First-principles data

HSE06 predicts that substitutional Na on the Ca site (NaCa) in alpha-CaF2 (remark: a lower state may be missing; not checked against measurements) has a ZPL (e⁻ capture at q = 0) of 8.20 eV, a Franck–Condon relaxation energy on electron trapping by the 0 charge state of 3.42 eV, a mean phonon energy Eph for capture of an electron by the 0 charge state of 55 meV, a Huang–Rhys factor (lower bound) for electron capture in the 0 charge state of 62.0, a classical barrier height Eb for radiationless electron capture at defect charge 0 of 1.68 eV and a luminescence band maximum for radiative capture of an electron by the defect with charge 0 of 4.79 eV.
r²SCAN gives a Zn atom (bonded to 4 O; to 5 O without the defect; 2.26 Å from the defect) at an O vacancy holding one H (charge +1; as H on metal; the missing O was bonded to 2 In and 1 Zn; nearest metals In at 2.1 Å, In at 2.1 Å, Zn at 2.3 Å, Ga at 2.9 Å and Zn at 3.1 Å) in non-crystalline InGaZnO4 (remark: such values missed their lab check; a learned potential made the glass; the structure isn't a minimum in HSE06) a ⁶⁷Zn quadrupolar coupling constant C_Q of -20.6 MHz and a quadrupole asymmetry parameter η of 0.56.
LC-ωPBE-D3(BJ)/SMD//B3LYP-D4 gives H3PO4 attack on a Sn(OH)3-OSn(OH)3 cluster representing SnO2 with Sn–O bond rupture in aqueous medium (3 further explicit waters, etchant at 1 mol/L, a path on which the metal first binds the new group) (remark: this method missed its lab check; the change with temperature is unreliable; rough, as its top isn't a saddle; the metal has fewer neighbors than in many solids, so may react far more easily than its film; the metal may hold too few waters; ωB97M-V's barriers on metals are below measured ones; forms with a further bridge, which can be much lower, were left out) a common logarithm of the transition-state theory (TST) rate per bond per second in 1 molar etchant at 80 °C of 6.2 and a common logarithm of the transition-state theory (TST) rate per bond per second in 1 molar etchant at 160 °C of 7.3.
GGA-PBEsol gives AlN (wurtzite), Dy content 8.33% of cation sites (stress-free, one quasi-random Al44Dy4N48 cell) a static dielectric constant perpendicular to c at fixed strain of 8.95 and a static dielectric constant along c at fixed strain of 10.88.